1. ZrSnS2Se2 (P2/m), P substituting for Se, 1 in 8: PET-OMat-S (machine-learned potential) (remark: doubtful: it includes the strain energy of another functional's geometry) substitution energy 1.82 eV
2. Co<sub>2</sub>CrSi Heusler alloy, Mn dopant on a Cr site (Mn<sub>Cr</sub>), 1 in 8: DFT-r2SCAN substitution energy -0.76 eV